Calculated properties

1. TiNb3O6 [R-3], nitrogen-on-oxygen substitution, Wyckoff site 18f, x = 0.03, y = 0.21, z = 0.67, optimal growth conditions for forming this defect: r2SCAN with HSE06 band edges defect formation energy at the valence band maximum (q = 0) 1.44 eV, defect formation energy at the valence band maximum (q = -1) 1.55 eV
2. Ti3SiN2 [P63/mmc]: DFT (r2SCAN) shortest Ti–N distance 2.09 angstrom, shortest Ti–Si distance 2.64 angstrom
3. CaLaAgTe3 [P21/m], Ca on La's site, in the growth that favours it most: r2SCAN+rVV10 with HSE06 band edges ΔH_f (E_F = E_VBM + E_g/2) 0.37 eV
4. Zn3Te2Se [Cc], (13-3) surface plane, top layer Zn, then Zn4Te4Se2, from the bulk band edges: r2SCAN+rVV10 CBM depth below vacuum 3.79 eV